r2SCAN+rVV10 predicts that the reaction benzaldehyde → C7H6O(CH3)* (in which the surface's Si-C bond parts, with what it took from the surface in brackets) on SiOCH model surface of methylated a-SiO₂ (2.8 Si-CH₃/nm², 1.4 OH/nm²) (1.45 nm² cell) (remark: one patch of a glass that a learned potential made; the slab may have a lower form) has a Bader partial charge on the reacting Si atom in the transition-state structure of 3.21 e and a Bader partial charge on the reacting O atom in the transition-state structure of -1.37 e.

r2SCAN+rVV10 predicts that the reaction N-SiCl3* + H → N-SiCl2* + HCl (ligand's removal by a hydrogen atom; following N-H* + SiCl4 → N-SiCl3* + HCl; the grafted Si is bonded to one NH of the surface) on β-Si₃N₄(0001) bearing 6.0 NH₂ groups and 6.0 NH groups per nm² (1.50 nm² cell) has a q_Bader of the reacting Si atom at the TS of 2.66 e, a q_Bader of the reacting Cl atom at the TS of -0.48 e and a q_Bader of the reacting H atom at the TS of 0.10 e.